Calculated properties

| formula | space group | case | theory | remark | result | observed |
|---|---|---|---|---|---|---|
| triiron silicide | Fm$\bar{3}$m | uniaxial strain ∥ [001]: +2.4%, transverse dimensions constant | LDA | - | net moment 1.11 μB per atom | unstrained Fe3Si (D0_3, Fm-3m): saturation moment per atom 1.15 μB (polycrystal, 300 K, MPMS magnetometry) |
| Hf$_2$ZrSe$_4$Te$_2$ | P$\bar{3}$m1 | - | r2SCAN+D3(BJ) | - | lattice constant a 3.830 Å; lattice constant c 19.20 Å; density 6.942 g/cm³; mean distance to the nearest neighbour 2.719 Å | - |
| BaSrMg$_5$Cd$_5$ | Pmmm | - | PBEsol | - | volume 25.7 Å³ per atom | - |
| Se$_2$S | P2$_1$ | pressurized to 2 GPa | DD-r2SCANH | - | calculated smallest direct gap 1.991 eV | - |
| CH$_4$N$_2$Te | P2$_1$2$_1$2 | pressurized to 0.5 GPa | rVV10 | - | volume 13.2 Å³ per atom | - |
| ZrGeO4 | I41/amd | - | SCAN+rVV10 | - | calculated smallest direct gap 4.918 eV | - |
| Li$_4$Zn$_3$ | P6/mmm | - | LDA (VWN) | - | density of states within about 0.2 eV of the Fermi level 0.344 states/eV per atom | - |
| CdAl$_4$As$_2$P$_2$S | Pm | (001) biaxial strain, ε = +1.5% | r2SCAN | - | volume 22.7 Å³ per atom | - |
| Be$_2$Cd$_3$SSe$_4$ | I$\bar{4}$m2 | (001) biaxial strain, ε = +3% | r2SCAN | - | hole mass (harmonic mean over directions) 0.366 m_e; energy relative to the unstrained cell 8.513 meV/atom; mean in-plane stress, positive in tension 1.999 GPa | - |
| ScPd$_5$Sb | P4/mmm | - | LAK | doubtful: it includes the strain energy of another functional's geometry | energy of formation -0.61 eV per atom | - |
| ZrTaGeSn | P3m1 | - | PET-MAD-S 1.6 (machine-learned potential) | - | elastic constant C44 124.0 GPa; Poisson's ratio (Hill average) 0.314; longitudinal speed of sound in a polycrystal 4.542 km/s; transverse speed of sound in a polycrystal 2.364 km/s; elastic Debye temperature 285.7 K | - |
| Ru$_3$CoNiAl$_5$ | P4mm | pressurized to 8 GPa | r2SCAN+rVV10 | - | density of states within about 0.2 eV of the Fermi level 0.488 states/eV per atom | - |
| C$_6$H$_9$N$_3$Se$_2$ | P2$_1$ | - | SCAN0 | - | calculated smallest direct gap 2.948 eV | - |
| Fe$_2$Al$_3$Ga | C2 | - | r2SCAN | - | volume 12.5 Å³ per atom | - |
| NaAlCr$_2$O$_8$ | C2/m | - | PBEsol | doubtful | hole mass (harmonic mean over directions) 1.937 m_e | - |
| thortveitite-type manganese pyrophosphate | - | - | HSE06+BSE | - | binding energy of the lowest direct exciton 0.914 eV; refractive index at 589 nm with excitons 1.708 | refractive index 1.695 (at 589 nm) |